tetragonal TiTaC2 (P4/mmm)
functional: DFT (r2SCAN)
magnetic moment per atom: 0.00 μB per atom

cubic Hf3GeO8 (P-43m)
functional: DFT (r2SCAN)
magnetic moment per atom: 0.00 μB per atom

Nb2InC MAX phase
functional: DFT (r2SCAN)
magnetic moment per atom: 0.00 μB per atom

tetragonal CsGdS4 (P4/nbm)
functional: DFT (r2SCAN)
magnetic moment per atom: 0.00 μB per atom